compound	space group	system	method	remark	result
Pb$_{2}$ZrTiO$_{6}$ (lead zirconium titanium oxide)	#160	substitutional Au impurity at the Zr site	r2SCAN	this charge state isn't settled	Q$_{Bader}$(Au), q = +3 1.68 e
trigonal NbLiO$_{3}$	-	substitutional Au impurity at the Nb site	r2SCAN	-	Q$_{Bader}$(Au), q = 0 1.77 e; Q$_{Bader}$(Au), q = -2 1.32 e; Q$_{Bader}$(Au), q = -3 1.05 e; Q$_{Bader}$(Au), q = -4 0.49 e